Formula	Space group	System	Theory	Defect formation energy [eV]
Ti2PBi	P63/mmc	neutral interstitial H, 32-atom supercell, referenced to the pure elements	DFT-r2SCAN	0.81